Q: What does r²SCAN with a full core hole give for an O atom (neighbours Zn at 1.97 Å (which has 4 O), Zn at 2.07 Å (5 O), In at 2.13 Å (6 O), In at 2.29 Å (6 O)) in amorphous oxide with a metal composition of In:Ga:Zn = 1:1:2 (defect-free, quenched sample 8, 1 eV broadening, energy scale calibrated to ZnO's measured peak) (remark: not checked against measurements; a learned potential made the glass)?
A: The oxygen K-edge photoabsorption cross section at peak 1 of 3 is 1.11 Mb, the maximum cross-section σ_max of O K-edge absorption peak 2 of 3 is 0.79 Mb and the σ_peak (O K-edge XAS, peak 3 of 3) is 0.40 Mb.

Task: estimate the LAK with a full core hole on r²SCAN geometries result for an O atom (neighbours Zn at 1.97 Å (which has 4 O), In at 2.10 Å (6 O), In at 2.11 Å (6 O), In at 2.39 Å (6 O)) in amorphous oxide with a metal composition of In:Ga:Zn = 4:1:1 (defect-free, quenched sample 7, rearranged to a lower form, 1 eV broadening, energy scale calibrated to ZnO's measured peak) (remark: not checked against measurements; a learned potential made the glass).
Answer: oxygen K-edge photoabsorption cross section at peak 1 of 2 0.97 Mb and maximum cross-section σ_max of O K-edge absorption peak 2 of 2 0.66 Mb

Q: What does LAK with a full core hole on r²SCAN geometries give for an O atom (neighbours Ga at 1.82 Å (which has 4 O), In at 2.23 Å (5 O), In at 2.24 Å (5 O)) in a-InGaO (In:Ga = 3:1) (defect-free, quenched sample 3, 1 eV broadening, energy scale calibrated to ZnO's measured peak) (remark: not checked against measurements; a learned potential made the glass)?
A: The oxygen K-edge photoabsorption cross section at peak 1 of 3 is 0.99 Mb, the maximum cross-section σ_max of O K-edge absorption peak 2 of 3 is 0.85 Mb and the σ_peak (O K-edge XAS, peak 3 of 3) is 0.36 Mb.

Q: What does LAK with a full core hole on r²SCAN geometries give for an O atom (neighbours Zn at 2.01 Å (which has 5 O), Zn at 2.07 Å (4 O), In at 2.11 Å (5 O), Zn at 2.13 Å (5 O)) in amorphous oxide with a metal composition of In:Ga:Zn = 3:1:1 (defect-free, quenched sample 8, 1 eV broadening, energy scale calibrated to ZnO's measured peak) (remark: not checked against measurements; a learned potential made the glass)?
A: The oxygen K-edge photoabsorption cross section at peak 1 of 3 is 1.07 Mb, the maximum cross-section σ_max of O K-edge absorption peak 2 of 3 is 0.44 Mb and the σ_peak (O K-edge XAS, peak 3 of 3) is 0.47 Mb.

Q: What does r²SCAN with half a core hole give for an O atom (neighbours In at 2.09 Å (which has 5 O), In at 2.15 Å (5 O), In at 2.18 Å (6 O)) in amorphous In-Ga-Zn oxide (In:Ga:Zn = 10:1:1) (defect-free, quenched sample 1, 1 eV broadening, energy scale calibrated to ZnO's measured peak) (remark: not checked against measurements; a learned potential made the glass)?
A: The oxygen K-edge photoabsorption cross section at peak 1 of 2 is 1.18 Mb and the maximum cross-section σ_max of O K-edge absorption peak 2 of 2 is 0.81 Mb.

Q: What does LAK with a full core hole on r²SCAN geometries give for an O atom (of a hydroxyl; neighbours Ga at 1.89 Å (which has 5 O), In at 2.10 Å (6 O), Zn at 2.27 Å (5 O); H at 0.990 Å; 0.99 Å from the defect) at interstitial H (charge +1; as a hydroxyl; nearest metals Ga at 2.4 Å, Ga at 2.5 Å, Ga at 2.6 Å, In at 2.8 Å and Zn at 2.8 Å) in amorphous oxide with a metal composition of In:Ga:Zn = 2:3:1 (1 eV broadening, energy scale calibrated to ZnO's measured peak) (remark: not checked against measurements; a learned potential made the glass)?
A: The oxygen K-edge photoabsorption cross section at peak 1 of 2 is 0.92 Mb and the maximum cross-section σ_max of O K-edge absorption peak 2 of 2 is 1.24 Mb.

Task: estimate the r²SCAN with half a core hole result for an O atom (of a hydroxyl; neighbours Zn at 1.97 Å (which has 4 O), Ga at 2.21 Å (5 O), In at 2.25 Å (6 O); H at 0.968 Å; 0.97 Å from the defect) at interstitial H (charge +1; as a hydroxyl; nearest metals Zn at 2.5 Å, Ga at 2.7 Å, In at 2.8 Å, Zn at 2.9 Å and Zn at 3.0 Å) in amorphous InGaZnO4 of low density (5.53 g/cm³) (1 eV broadening, energy scale calibrated to ZnO's measured peak) (remark: not checked against measurements; a learned potential made the glass).
Answer: oxygen K-edge photoabsorption cross section at peak 1 of 3 1.28 Mb, maximum cross-section σ_max of O K-edge absorption peak 2 of 3 0.90 Mb and σ_peak (O K-edge XAS, peak 3 of 3) 0.82 Mb

Q: What does r²SCAN with a full core hole give for an O atom (neighbours Zn at 1.95 Å (which has 4 O), Zn at 1.96 Å (4 O), Zn at 2.01 Å (4 O), In at 2.28 Å (7 O)) in a-InZnO (In:Zn = 1:2) (defect-free, quenched sample 3, 1 eV broadening, energy scale calibrated to ZnO's measured peak) (remark: not checked against measurements; a learned potential made the glass)?
A: The oxygen K-edge photoabsorption cross section at peak 1 of 3 is 0.96 Mb, the maximum cross-section σ_max of O K-edge absorption peak 2 of 3 is 1.03 Mb and the σ_peak (O K-edge XAS, peak 3 of 3) is 0.40 Mb.

Task: estimate the LAK with a full core hole on r²SCAN geometries result for an O atom (neighbours Ga at 1.90 Å (which has 5 O), Ga at 1.91 Å (5 O), In at 2.15 Å (5 O)) in amorphous In-Ga oxide (In:Ga = 1:2) (defect-free, quenched sample 5, 1 eV broadening, energy scale calibrated to ZnO's measured peak) (remark: not checked against measurements; a learned potential made the glass).
Answer: oxygen K-edge photoabsorption cross section at peak 1 of 3 1.02 Mb, maximum cross-section σ_max of O K-edge absorption peak 2 of 3 0.58 Mb and σ_peak (O K-edge XAS, peak 3 of 3) 0.86 Mb

Q: What does r²SCAN with a full core hole give for an O atom (neighbours Ga at 1.88 Å (which has 4 O), Zn at 2.06 Å (4 O), Zn at 2.12 Å (5 O), In at 2.25 Å (6 O)) in amorphous In-Ga-Zn oxide (In:Ga:Zn = 5:1:3) (defect-free, quenched sample 6, 1 eV broadening, energy scale calibrated to ZnO's measured peak) (remark: not checked against measurements; a learned potential made the glass)?
A: The oxygen K-edge photoabsorption cross section at peak 1 of 2 is 1.17 Mb and the maximum cross-section σ_max of O K-edge absorption peak 2 of 2 is 0.88 Mb.

Q: What does r²SCAN with half a core hole give for an O atom (neighbours Zn at 2.03 Å (which has 4 O), In at 2.17 Å (5 O), In at 2.18 Å (5 O), In at 2.31 Å (5 O)) in a-InZnO (In:Zn = 2:1) (defect-free, quenched sample 4, 1 eV broadening, energy scale calibrated to ZnO's measured peak) (remark: not checked against measurements; a learned potential made the glass)?
A: The oxygen K-edge photoabsorption cross section at peak 1 of 2 is 1.23 Mb and the maximum cross-section σ_max of O K-edge absorption peak 2 of 2 is 1.02 Mb.

Task: estimate the LAK with a full core hole on r²SCAN geometries result for an O atom (neighbours Ga at 1.81 Å (which has 4 O), Ga at 1.84 Å (5 O), Zn at 2.06 Å (4 O); 3.53 Å from the defect) at an O vacancy (charge 0; the missing O was bonded to 2 Ga and 1 Zn; nearest metals Ga at 1.4 Å, Ga at 1.6 Å, Zn at 2.4 Å, Ga at 3.1 Å and Ga at 3.3 Å) in a-GaZnO (Ga:Zn = 2:1) (1 eV broadening, energy scale calibrated to ZnO's measured peak) (remark: not checked against measurements; a learned potential made the glass).
Answer: oxygen K-edge photoabsorption cross section at peak 1 of 4 0.98 Mb, maximum cross-section σ_max of O K-edge absorption peak 2 of 4 0.64 Mb, σ_peak (O K-edge XAS, peak 3 of 4) 0.58 Mb and O K-edge absorption cross section at the 4th of 4 peaks 0.34 Mb

Q: What does LAK with a full core hole on r²SCAN geometries give for an O atom (neighbours In at 2.13 Å (which has 5 O), In at 2.17 Å (5 O), Zn at 2.20 Å (5 O), In at 2.22 Å (5 O)) in amorphous oxide with a metal composition of In:Ga:Zn = 3:1:2 (defect-free, quenched sample 7, 1 eV broadening, energy scale calibrated to ZnO's measured peak) (remark: not checked against measurements; a learned potential made the glass)?
A: The oxygen K-edge photoabsorption cross section at peak 1 of 3 is 0.76 Mb, the maximum cross-section σ_max of O K-edge absorption peak 2 of 3 is 0.83 Mb and the σ_peak (O K-edge XAS, peak 3 of 3) is 0.59 Mb.

Q: What does LAK with a full core hole on r²SCAN geometries give for an O atom (neighbours Zn at 1.86 Å (which has 5 O), Ga at 1.88 Å (5 O), Zn at 1.94 Å (5 O)) in a-GaZnO (Ga:Zn = 1:1) (defect-free, quenched sample 8, 1 eV broadening, energy scale calibrated to ZnO's measured peak) (remark: not checked against measurements; a learned potential made the glass)?
A: The oxygen K-edge photoabsorption cross section at peak 1 of 2 is 1.06 Mb and the maximum cross-section σ_max of O K-edge absorption peak 2 of 2 is 0.43 Mb.

Task: estimate the LAK with a full core hole on r²SCAN geometries result for an O atom (neighbours Ga at 1.81 Å (which has 4 O), Zn at 1.99 Å (4 O), Zn at 2.00 Å (4 O), Zn at 2.20 Å (5 O)) in a-GaZnO (Ga:Zn = 1:5) (defect-free, quenched sample 1, 1 eV broadening, energy scale calibrated to ZnO's measured peak) (remark: not checked against measurements; a learned potential made the glass).
Answer: oxygen K-edge photoabsorption cross section at peak 1 of 2 1.05 Mb and maximum cross-section σ_max of O K-edge absorption peak 2 of 2 0.32 Mb

Task: estimate the r²SCAN with half a core hole result for an O atom (neighbours Ga at 1.85 Å (which has 4 O), In at 2.22 Å (6 O), In at 2.33 Å (6 O), In at 2.38 Å (6 O)) in a-InGaO (In:Ga = 2:1) (defect-free, quenched sample 7, 1 eV broadening, energy scale calibrated to ZnO's measured peak) (remark: not checked against measurements; a learned potential made the glass).
Answer: oxygen K-edge photoabsorption cross section at peak 1 of 2 1.35 Mb and maximum cross-section σ_max of O K-edge absorption peak 2 of 2 0.94 Mb